- free-standing HfO2 slab (parent phase: monoclinic P21/c, orientation: (-111), cation layers: 5), HCl adsorbed on both faces, 3 per 44 Å² on each: r²SCAN+rVV10 (remark: not checked against measurements) mean QTAIM charge of the cations in cation plane 1 from the surface (top and bottom averaged) 2.63 e, mean QTAIM charge of the cations in cation plane 2 from the surface (top and bottom averaged) 2.65 e, mean QTAIM charge of the cations in cation plane 3 from the surface (top and bottom averaged) 2.66 e
- free-standing ZrO2 slab (parent phase: monoclinic P21/c, orientation: (100), cation layers: 6), clean surface, 1×2 supercell: r²SCAN+rVV10 (remark: not checked against measurements) mean QTAIM charge of the cations in cation plane 1 from the surface (top and bottom averaged) 2.58 e, mean QTAIM charge of the cations in cation plane 2 from the surface (top and bottom averaged) 2.66 e, mean QTAIM charge of the cations in cation plane 3 from the surface (top and bottom averaged) 2.67 e
- a free-standing (110) film of 6 cation layers cut from tetragonal (P42/nmc) Hf0.5Zr0.5O2, indexed on a 3.6 × 3.6 × 5.2 Å cell, Hf and Zr in alternate planes, with 2 HCl taken up on each face per 26 Å² cell: r²SCAN+rVV10 (remark: not checked against measurements; it may have no barrier to the lower form; only metastable) mean QTAIM charge of the cations in cation plane 1 from the surface (top and bottom averaged) 2.63 e, mean QTAIM charge of the cations in cation plane 2 from the surface (top and bottom averaged) 2.68 e, mean QTAIM charge of the cations in cation plane 3 from the surface (top and bottom averaged) 2.68 e